{"compound": "SnTa4C2As", "space_group": "#187", "method": "MACE-MPA-0 (machine-learned potential)", "cell volume per atom [A^3/atom]": 15.0}